At the PET-MAD-S 1.6 (machine-learned potential) level, Ag2Bi2S3Se (C2) shows a volume of 23 Å³ per atom.
According to HISS, orthorhombic Ag1 Al3 Ti2 (Cmmm) has a lowest optical phonon at the zone centre (negative if imaginary) of 121.8 cm⁻¹.
At the BEEF-vdW level, A15 Mo3Ir (at a pressure of 5 GPa) shows a lowest optical phonon at the zone centre (negative if imaginary) of 87.05 cm⁻¹.
According to LAK, tetragonal F1 H2 K2 Rb1 (I4/mmm) (biaxially strained by -0.75% in the (001) plane) has a calculated smallest direct gap of 4.306 eV.